DFT results

r2SCAN, by a search for non-collinear orders predicts that tetragonal Mn5Fe2S8 (P-42m) has a net moment with spins free to turn of 13.05 μB per formula unit.
LDA, by a search for non-collinear orders predicts that hexagonal Mn2Ge (P63/mmc) has a net moment with spins free to turn of 2.70 μB per formula unit.
r2SCAN+U, by a search for non-collinear orders gives Zn2FeInO5 (P63/mmc) a net moment with spins free to turn of 0.00 μB per formula unit.
r2SCAN+U+rVV10, by a search for non-collinear orders gives Mn3TeI4 (R3m) a net moment with spins free to turn of 0.00 μB per formula unit.